At the DFT (r2SCAN) level, CaAgTlIn (P21/m, monoclinic) shows a shear modulus μ of 19 GPa and a Young modulus of 49 GPa. According to DFT (PBEsol), LaWSbO6 (P212121, orthorhombic) has a shear modulus μ of 25 GPa and a Young modulus of 65 GPa. At the DFT (r2SCAN) level, Fe2TeO6 (P42/mnm) shows a shear modulus μ of 98 GPa and a Young modulus of 252 GPa. According to DFT (r2SCAN), HfTi2Sn3B2O9N2 (P3) has a shear modulus μ of 24 GPa and a Young modulus of 60 GPa. According to DFT (r2SCAN), Hf2Os4InSb (P4/mmm, tetragonal) has a shear modulus μ of 123 GPa and a Young modulus of 315 GPa. At the DFT (r2SCAN) level, KAl2PSe2 (P-4m2) shows a shear modulus μ of 26 GPa and a Young modulus of 65 GPa. According to r²SCAN+rVV10, Ba2PdI2 (P-3m1, trigonal) has a shear modulus μ of 7 GPa and a Young modulus of 18 GPa. According to DFT (r2SCAN), Co3BeAl2 (P4/mmm, tetragonal) has a shear modulus μ of 143 GPa and a Young modulus of 347 GPa.